DFT results

GGA-PBE gives In1 S1 Se1 Tl1 (space group #123) (external pressure of 0.5 GPa) a relative change in volume ΔV/V$_0$ of -0.931 %. GGA-PBE gives Hf1 O6 Pb2 Ru1 (space group #123) (external pressure of 3 GPa) a relative change in volume ΔV/V$_0$ of -1.890 %. GGA-PBEsol predicts that Si2C (space group P3m1) (at 6 GPa) has a relative change in volume ΔV/V$_0$ of -4.036 %. GGA-PBEsol gives CuInSe2 (space group P-4m2) (at 2 GPa) a relative change in volume ΔV/V$_0$ of -2.892 %. r²SCAN gives Cu2 F1 N1 (space group #115) (external pressure of 5 GPa) a relative change in volume ΔV/V$_0$ of -4.075 %. rVV10 predicts that As1 Br1 Mn2 (space group #156) (external pressure of 1 GPa) has a relative change in volume ΔV/V$_0$ of -4.077 %. r²SCAN predicts that HfTiVN3 (space group P3m1) (at 16 GPa) has a relative change in volume ΔV/V$_0$ of -4.961 %. r²SCAN gives Ge1 N2 Sn1 (space group #166) (external pressure of 2.5 GPa) a relative change in volume ΔV/V$_0$ of -1.538 %. GGA-PBE predicts that Hf1 Nb1 O4 (space group #115) (external pressure of 3 GPa) has a relative change in volume ΔV/V$_0$ of -1.644 %. GGA-PBE predicts that Ba2TiSnO6 (space group P4/mmm) (at 12 GPa) has a relative change in volume ΔV/V$_0$ of -6.659 %. GGA-PBE gives tetragonal InTe (space group I4/mcm) (at 8 GPa) (remark: doubtful: the k-mesh, or the interpolation on it, may be too coarse) a relative change in volume ΔV/V$_0$ of -21.07 %. r²SCAN predicts that C5 Hf3 Nb2 (space group #166) (external pressure of 2.5 GPa) has a relative change in volume ΔV/V$_0$ of -0.896 %. rev-vdW-DF2 gives GeGa2S4 (space group R-3m) (at 2 GPa) a relative change in volume ΔV/V$_0$ of -3.982 %. rev-vdW-DF2 gives WReS4 (space group P-6m2) (at 6 GPa) a relative change in volume ΔV/V$_0$ of -8.961 %. GGA-PBEsol gives Si1 Ti1 V1 (space group #160) (external pressure of 3 GPa) a relative change in volume ΔV/V$_0$ of -2.079 %. rVV10 gives Mo1 Re1 Te4 (space group #187) (external pressure of 0.5 GPa) a relative change in volume ΔV/V$_0$ of -1.365 %.